Within GGA-PBE, PdPt [P-3m1] (on the lattice of PdNi) is found to have a mean distance to the closest neighbouring atom of 2.619 Å and an average nearest-neighbor distance at the 12-coordinate Pt site of 2.675 Å.
A nanosheet of TaSe₂ (uniaxial strain of +1.5% parallel to the shortest primitive vector) was studied in GGA-PBEsol, where its mean distance to the closest neighbouring atom equals 2.579 Å, its height difference Δz between the highest and lowest atoms equals 3.326 Å, its minimum first-shell distance around Se equals 2.579 Å, its maximum distance from Se to its first-shell neighbors equals 2.593 Å and its in-plane transverse strain equals -0.532 %.
Within GGA-PBE, monoclinic ordered Si₀.₅Ge₀.₅ [Cm] ([010], [001] shear strain component = +1.5%) is found to have a mean distance to the closest neighbouring atom of 2.405 Å, a minimum first-shell distance around Si of 2.364 Å and a maximum distance from Si to its first-shell neighbors of 2.438 Å.
tetragonal Mn₆RuPtC₂ [P4/mmm] (in the unit cell of Mn₆RuPtN₂) was studied in GGA-PBEsol (remark: doubtful), where its mean distance to the closest neighbouring atom equals 2.047 Å and its average nearest-neighbor distance at the 6-coordinate C site equals 1.904 Å.